{"formula": "MnNiBe2", "sg": "P4/mmm", "xc": "r2SCAN+rVV10", "formation energy [eV/atom]": -0.28}
{"formula": "TlLuO₂", "sg": "P3̄m1", "xc": "r2SCAN+rVV10", "formation energy [eV/atom]": -2.66}
{"formula": "HfZr₂W₆", "sg": "I4₁/amd", "xc": "r2SCAN", "formation energy [eV/atom]": -0.14}
{"formula": "Ti₄CrSi₃", "sg": "I4/mcm", "xc": "r2SCAN", "formation energy [eV/atom]": -0.72}
{"formula": "Fe₄Rh", "sg": "I4/m", "xc": "r2SCAN", "formation energy [eV/atom]": -0.12}
{"formula": "LuOF", "sg": "R3̄m", "xc": "r2SCAN+D4", "formation energy [eV/atom]": -4.07}
{"formula": "Hf₃Cd", "sg": "Pm3̄n", "xc": "r2SCAN", "formation energy [eV/atom]": 0.03}
{"formula": "NbRuAs", "sg": "Pnma", "xc": "PBE", "formation energy [eV/atom]": -0.49}
{"formula": "FeO₂", "sg": "P2₁/c", "xc": "r2SCAN+U", "formation energy [eV/atom]": -1.21}
{"formula": "LaNb₃O₆", "sg": "R3̄", "xc": "r2SCAN", "formation energy [eV/atom]": -2.79}
{"formula": "Mg₃Cd₃Mn₂Te₈", "sg": "Pmn2₁", "xc": "r2SCAN+rVV10", "formation energy [eV/atom]": -0.69}
{"formula": "CoMnFe2O6", "sg": "Ibca", "xc": "r2SCAN+U", "formation energy [eV/atom]": -1.64}
{"formula": "CaBe₂P₂", "sg": "P3̄m1", "xc": "r2SCAN+rVV10", "formation energy [eV/atom]": -0.87}
{"formula": "Zr₃Ti₂PtSn₃", "sg": "P6₃/mcm", "xc": "r2SCAN", "formation energy [eV/atom]": -0.63}
{"formula": "Mg₂Mn₃CrO₈", "sg": "P1̄", "xc": "r2SCAN", "formation energy [eV/atom]": -2.41}
{"formula": "Rb₂TeO₄", "sg": "I4̄", "xc": "r2SCAN", "formation energy [eV/atom]": -1.41}